First-principles data

monoclinic InGaAl₂N₄ (Pm, No. 6), superlattice with a 1 + 1 repeat
functional: PBEsol
mean separation ⟨d⟩ between gallium and its 4 closest neighbors: 1.985 angstrom
mean separation ⟨d⟩ between indium and its 4 closest neighbors: 2.116 angstrom

orthorhombic In₂AlGaAsSb₃ (Pmm2, No. 25), superlattice with a 1 + 1 repeat
functional: PBE
mean separation ⟨d⟩ between gallium and its 4 closest neighbors: 2.696 angstrom

In4AlGaN6 (Pm), 1 + 1 superlattice
functional: PBEsol
mean separation ⟨d⟩ between gallium and its 4 closest neighbors: 2.030 angstrom
mean separation ⟨d⟩ between aluminum and its 4 closest neighbors: 1.972 angstrom